A neutral Cu vacancy (VCu) in tetragonal Mo3WCu8Te16 (P-4m2, #115) (Cu-rich) was studied in r²SCAN+rVV10, where its formation energy equals 1.05 eV.

A neutral N vacancy (VN) in monoclinic Al2BeSiN4 (Pc, #7) (N-rich) was studied in r2SCAN, where its formation energy equals 6.14 eV.

A neutral N vacancy (VN) in tetragonal Mo5Ti25N29 (P4/m, #83) (N-rich) was studied in r2SCAN, where its formation energy equals 1.79 eV.

A neutral O vacancy (VO) in monoclinic HfTh2Sc15Ca6O32 (Pm, #6) (O-rich) was studied in r2SCAN, where its formation energy equals 6.57 eV.

Within r2SCAN, a neutral O vacancy (VO) in orthorhombic Ba4B11O20F (Cmc21, #36) (O-rich) is found to have a formation energy of 5.87 eV.

Within r2SCAN, a neutral O vacancy in Sr3Sc4O9 (R3) (O-rich) is found to have a formation energy of 6.52 eV.

A neutral Ti vacancy (VTi) in tetragonal AlPd5Ni4Ti2 (P4/mmm, #123) (Ti-rich) was studied in LDA, where its formation energy equals 4.25 eV.

Within r2SCAN, a neutral N vacancy (VN) in trigonal Sn3Ti2HfB2O9N2 (P312, #149) (N-rich) is found to have a formation energy of 8.39 eV.

Within r2SCAN, a neutral Fe vacancy in MnFe3Si4 (Im-3m) (Fe-rich) is found to have a formation energy of 1.45 eV.

A neutral B vacancy (VB) in orthorhombic LiBN (Immm, #71) (B-rich) was studied in r²SCAN+rVV10, where its formation energy equals 4.48 eV.

Within r2SCAN, a neutral Se vacancy (VSe) in orthorhombic Sc5As4Se (Immm, #71) (Se-rich) is found to have a formation energy of 4.40 eV.

A neutral Te vacancy in WTe2 (Pmn21) (Te-rich) was studied in r²SCAN+rVV10, where its formation energy equals 2.28 eV.

Within PBEsol, a neutral Pt vacancy (VPt) in tetragonal Pt5TiSi (P4/mmm, #123) (Pt-rich) is found to have a formation energy of 1.83 eV.

A neutral Ni vacancy (VNi) in orthorhombic Pd2NiTi (Cmcm, #63) (Ni-rich) was studied in r2SCAN, where its formation energy equals 1.44 eV.

A neutral O vacancy in PdZrO4 (P2/c) (O-rich) was studied in r2SCAN, where its formation energy equals 2.31 eV.

A neutral Zn vacancy (VZn) in orthorhombic Zn2O2H2 (Pmn21, #31) (Zn-rich) was studied in r²SCANh, where its formation energy equals 0.13 eV.

Within r2SCAN, a neutral O vacancy (VO) in cubic CaIn2O4 (calcium indate) (Fd-3m, #227) (O-rich) is found to have a formation energy of 4.78 eV.

Within r2SCAN, a neutral N vacancy (VN) in orthorhombic Ti3ScN4 (Cmmm, #65) (N-rich) is found to have a formation energy of 3.21 eV.

Within HSE06, a neutral S vacancy (VS) in rhombohedral AlSiS (R-3m, #166) (S-rich) is found to have a formation energy of 4.29 eV.

Within r2SCAN, a neutral Zn vacancy (VZn) in monoclinic Zn2MgRb2Si2H10 (C2/c, #15) (Zn-rich) is found to have a formation energy of 1.00 eV.

A neutral Nb vacancy (VNb) in hexagonal Ru6Nb7B8 (P6/m, #175) (Nb-rich) was studied in r2SCAN, where its formation energy equals 3.43 eV.

Within r2SCAN, a neutral N vacancy in Hf4ON (P21/c) (N-rich) is found to have a formation energy of 3.74 eV.

Within r2SCAN, a neutral Co vacancy in MnCoRhSb (P4/nmm) (Co-rich) is found to have a formation energy of -0.07 eV.

A neutral O vacancy (VO) in cubic Ti4Cu3LaO12 (Im-3, #204) (O-rich) was studied in r2SCAN, where its formation energy equals 4.15 eV.